Computed values

Formula	Symmetry	System	Theory	Remark	Result
α-cristobalite SiO$_{2}$(101) surface with 4.9 single silanol groups per nm²	-	surface O atom (bonded to Si, and to Hf of the adsorbate; 0.3 Å below the adsorbate-free surface's top heavy atom) beside the adsorbed product of the step O-Hf(OMe)3* + H2O → O-Hf(OH)(OMe)2* + MeOH (earlier: Hf(OMe)4 monomer binds at O-H and loses OMe as MeOH), θ = 0.61 nm⁻²	r2SCAN on r2SCAN+rVV10 geometries	the product may have lower forms	Bader charge on O in the ground state -1.46 e; Bader charge on O in the core-hole state, including the charge of the hole -0.82 e
alpha-alumina	R$\bar{3}$c	Tc on the Al site (Tc$_{\mathrm{Al}}$), charge -2, atom: O with 3 Al at 1.77 to 1.89 Å and 1 Tc at 2.15 Å, 2.1 Å from the defect	r²SCAN	-	ground-state Bader charge of O -1.61 e; Δq$_{Bader}$(O) relative to the pristine bulk 0.06 e
aminated m-HfO$_{2}$(001) with 3.8 bridging NH$_{2}$/nm² and 3.8 bridging OH/nm²	-	surface O atom (bonded to 2 Hf, and to Hf of the adsorbate; accepting an H bond from O; 0.4 Å below the adsorbate-free surface's top heavy atom) beside the adsorbed product of the step N-H* + Hf(NMe2)4 → N-Hf(NMe2)3* + HNMe2, θ = 0.95 nm⁻²	r2SCAN on r2SCAN+rVV10 geometries	the surface is metastable, as it has a lower form; the product may have lower forms	Bader charge on O in the ground state -1.31 e; Bader charge on O in the core-hole state, including the charge of the hole -0.80 e